compound, space group, case, method, remark, result, expt.
Cs2RbMg3H9, "R-3m, #166", uniaxial strain ε = -1% along [11-20], DFT-PBEsol, -, "strain energy per atom 0.235 meV/atom; uniaxial stress (+ tensile, − compressive) -0.485 GPa", -
RuCoNi2Si8, "P4/mmm, #123", -, DFT (LDA), -, volume 13.1 Å³ per atom, -
TiGeO4, "I-4m2, #119", -, DFT-PBEsol, doubtful: two programs disagree under PBEsol, ε_s 17.2, -
In4AlSb5, "I-4m2, #119", "[110], [001] shear strain component = +2.25%", DFT-PBEsol, -, minimum optical phonon frequency ω_min at the Γ point (imaginary modes negative) 33.95 1/cm, -
LiScSn2O6, "R3, #146", uniaxial strain ε = -2.4% along [0001], r²SCAN+rVV10, -, "strain energy per atom 4.001 meV/atom; uniaxial stress (+ tensile, − compressive) -4.656 GPa", -
AlInN2, "Pmc21, #26", -, DFT-r2SCAN, -, polycrystalline shear modulus in the Voigt-Reuss-Hill approximation 86.05 GPa; VRH Young's modulus 221.4 GPa; VRH Poisson's ratio 0.286; Vickers hardness predicted by an empirical model 12.99 GPa; polycrystalline longitudinal sound velocity 7.219 km s⁻¹, -
hexagonal La2O3, P-3m1, -, DFT-r2SCAN, -, incompressibility 122 GPa, bulk modulus 113 GPa (A-type hexagonal)
PbHg2ZnSe4, "Pm, #6", -, DFT-PBEsol, -, computed min. direct gap 0.711 eV, -